Computed values

rev-vdW-DF2 gives the band of the Si-H stretch of SiH bonded to Si (one mode per cell) at the reacting site after the step SiH2CH3* → SiH* + CH4(g) (at two bonded surface atoms (Si-SiH2CH3 and Si-H)) on otherwise H-terminated Si(110) (supercell cross-section 1.3 nm²) (remark: the product may have lower forms) a harmonic vibrational frequency of 1939 1/cm.